{"formula": "rhombohedral Zn₃Cd₂MgO₆", "sg": "#146", "xc": "SevenNet-0 (machine-learned potential)", "formation energy [eV/atom]": -1.50}
{"formula": "CdZnGa4O8", "sg": "C2/m", "xc": "RPBE", "remark": "doubtful: it includes the strain energy of another functional's geometry", "formation energy [eV/atom]": -1.42}